ordered In0.5Al0.5N(11-20) [P3m1], 5.0 Å thick film by DFT (LDA) -> EA 4.65 eV